compound & case & theory & remark & result \\
\hline
gaseous HfI2 & name: hafnium diiodide & binary-encounter-Bethe (BEB) theory on G0W0 levels//ωB97X-D3(BJ) & not checked against measurements; spin-contaminated & total cross section for ionization by electron impact at 8 eV 0.121 Å²; total cross section for ionization by electron impact at 10 eV 0.769 Å²; total cross section for ionization by electron impact at 12 eV 2.85 Å²; total cross section for ionization by electron impact at 15 eV 6.39 Å²; total cross section for ionization by electron impact at 20 eV 10.5 Å²; total cross section for ionization by electron impact at 30 eV 14.9 Å² \\
GeSe (amorphous) & reaction Ge-Ge + HCl → Ge-Cl + H-Ge of one molecule with one Ge-Ge bond, single 2.6 Å Ge–Ge bond, a low-TS choice, attacked Ge linked to 3 Se and 1 Ge, leaving Ge linked to 2 Se and 1 Ge at angles of 92° and 93° to the bond & PBE0-D3(BJ) on r2SCAN+rVV10 geometries & a learned potential made the glass; the highest of 2 saddles; the attacked bond doesn't fully break & calculated E$_{g}$ (Γ point, TS) 2.06 eV \\